First-principles data

| Crystal | Symmetry | Theory | Energy of mixing from Ta2Se8ICl and Nb2Se8ICl in the P1 structure [meV/atom] |
|---|---|---|---|
| ordered Ta₀.₅Nb₀.₅Se₄I₀.₅Cl₀.₅ | P1, triclinic | r²SCAN+D3(BJ) | -0.295 |